Computed values

## Ge segregated at the Σ5 (310)[001] symmetric tilt grain boundary in fcc Ir, one solute atom per 0.94 nm²
r²SCAN results
remark: not checked against measurements
free-surface segregation energy, ΔE_seg^FS, relative to substitutional solute in bulk Ir, for the lowest-energy site on either fracture surface (negative = segregation favored): -2.67 eV